Simulation summary

At the revPBE0 level, Tl<sub>4</sub>C<sub>2</sub>SeS<sub>5</sub> (C2, no. 5) (remark: doubtful: it includes the strain energy of another functional's geometry) shows an enthalpy of mixing ΔH<sub>mix</sub> from the C2/c end members Tl<sub>2</sub>CS<sub>3</sub> and Tl<sub>2</sub>CSe<sub>3</sub> of -3.020 meV atom⁻¹.